DFT (r2SCAN) gives the (110) surface of 3C-SiC (F-43m) (7.7 Å film, hydrogen-capped) an electron affinity of 2.8 eV. HSE06@PBE predicts that a sheet of SnGeS2 (P21/m) (1 layer) has an electron affinity of 3.6 eV. HSE06@PBE predicts that the point defect V$_{Te}^{0}$ (site 3 of 3) in a sheet of ordered GaTe$_{0.5}$Se$_{0.5}$ (supercell size: 36 atoms) (remark: doubtful) has an electron affinity of 3.9 eV. DFT (PBEsol) gives YTaO$_4$ (100) (No. 119) (6.0 Å slab) an electron affinity of 3.9 eV.